VNb₂CN₂ (#38) by DFT (PBEsol) → formation energy -0.94 eV per atom
Ba₃As₂P₄N₈O₆ (#2), +2.4% strain along [001], no Poisson relaxation by r²SCANh → theoretical band gap 5.09 eV
Ba₂PtO₄ (#65) by MACE-MPA-0 (machine-learned potential) → formation energy -1.86 eV per atom
wurtzite zinc monosulfide, under uniaxial strain of +2.25% in the [1-100] direction by DFT (r2SCAN) → theoretical smallest direct gap 2.701 eV; vs observed: unstrained ZnS (2H, P63mc): band gap 3.91 eV (2 K, gap at Gamma)
Ti₂VSi₂Ge (#65) by DFT (r2SCAN) → lattice constant a 3.549 Å, lattice constant b 4.313 Å, lattice constant c 11.21 Å, density 5.333 g/cm³, mean distance to the nearest neighbour 2.549 Å
ordered Hf₀.₂₅Zr₀.₅Ti₀.₂₅O₂ (#65) by PET-OMAD-S (machine-learned potential) (remark: without LO-TO splitting) → highest zone-center phonon 769 cm⁻¹
WCr₂ (#69) by DFT (r2SCAN) → density of states within about 0.4 eV of the Fermi level 0.622 states/eV per atom
BaNiGe (#129) by rSCAN (remark: doubtful: it includes the strain energy of another functional's geometry) → formation energy -0.50 eV per atom
PbAg₂S₂ (#164) by DFT (r2SCAN) → elastic constant C13 50.55 GPa, elastic constant C33 93.70 GPa, elastic constant C44 25.29 GPa, Poisson's ratio (Hill average) 0.351, longitudinal speed of sound in a polycrystal 3.591 km/s, transverse speed of sound in a polycrystal 1.721 km/s
SbLaO₃ (#160) by PBEsol+SOC → hole mass (harmonic mean over directions) 1.333 m_e
Mo₆RuNi (#200) by hybrid DFT (HSE06) → volume 14.6 Å³ per atom
Hf₃Zn₂In (#123), under uniaxial strain of -0.5% in the [001] direction by OFR2 → density of states within about 0.2 eV of the Fermi level 0.758 states/eV per atom
ZnNb2B6 (P6/mmm) by PET-OMat-S (machine-learned potential) → volume 9.3 Å³ per atom
YInGa₂N₄ (#82) by DD-r²SCANH → theoretical smallest direct gap 2.913 eV
ordered Sr₀.₅Ca₀.₅GeSe₂ (#10), biaxially strained by +1.2% in the (001) plane by DFT (PBEsol) → energy relative to the unstrained cell 1.820 meV/atom, mean in-plane stress, positive in tension 0.967 GPa
Ag₂TlBiCl₆ (#146) by DFT (PBEsol) → volume 27.2 Å³ per atom
NiLiZn₅ (#123) by DFT (PBEsol) → bulk modulus 86 GPa
Fe₂NiSi (#216) by optB88-vdW → formation energy -0.24 eV per atom
K3OI (P4/mmm) by LAK → theoretical band gap 1.43 eV
IrGe₂ (#225) by MACE-MPA-0 (machine-learned potential) → volume 17.5 Å³ per atom
hcp Ag (P63/mmc) by PET-OMAD-S (machine-learned potential) → shear modulus (Hill average) 40.87 GPa, Young's modulus (Hill average) 109.6 GPa, elastic constant C11 173.9 GPa, elastic constant C12 89.48 GPa, elastic constant C13 80.69 GPa, elastic constant C33 183.2 GPa; vs observed: Ag (Fm-3m): shear modulus 27 GPa, Young's modulus 80 GPa (bulk)
ordered Mg₀.₇₅Zn₀.₂₅O (#65), biaxially strained by +2% in the (001) plane by GW (G0W0@HSE06) → theoretical smallest direct gap 6.232 eV
L10 MnRh (P4/mmm) by hybrid DFT (HSE06) → formation energy -0.52 eV per atom
ordered AuAlSe₁.₅Te₀.₅ (#5) by DD-r²SCANH → theoretical band gap 2.12 eV